We ran DFT-r2SCAN on monoclinic Sn$_{2}$In$_{3}$Cu$_{3}$Pt$_{2}$Hf$_{5}$ (Cm, monoclinic) and found that its energy of formation is -0.56 eV/atom.

When a (001)-oriented surface of tetragonal Zr$_{3}$Sr$_{2}$Ba$_{2}$O$_{8}$Se$_{2}$ (I4/mmm, tetragonal) is calculated with DFT-r2SCAN, the surface energy is 0.23 J/m2.